Calculations on Li2MgIr3Ni3Ga3 (space group Imm2) with AM05 (remark: doubtful: it includes the strain energy of another functional's geometry) yield a mixing enthalpy with respect to F-43m MgIrNiGa and F-43m LiIrNiGa of -6.400 meV per atom.